Simulation summary

Ag2KO4V (space group I-42m) | DFT (r2SCAN) | cell volume per atom 15.2 Å³/atom
Al3GaP2Sb2 (space group P-4m2), +2% uniaxial strain along [001], other dimensions held | DSH | calculated minimum direct energy gap 1.616 eV
Bi2CdSi (space group I-42d), -1% uniaxial strain along [100] | DFT-LDA | lowest zone-center optical phonon frequency (negative if imaginary) 17.89 cm^-1
Bi3La3SeTe2Y3 (space group Cm), at 2 GPa | DFT (r2SCAN) | cell volume per atom 31.0 Å³/atom
GaAl2P3 (space group Imm2), at 2 GPa | PBE0 | calculated bandgap energy 2.89 eV
Pt3S3Se2Te (space group P3m1) | optB88-vdW | density of states N(E) averaged over approximately E_F ± 0.2 eV 0.173 states/eV per atom
CdHgS2 (space group I-42d), +1% biaxial strain in the (100) plane | hybrid DFT (HSE06) | lowest zone-center optical phonon frequency (negative if imaginary) 35.14 cm^-1
Al3Ge (space group Fm-3m) | DFT (PBEsol) | enthalpy of formation 0.14 eV per atom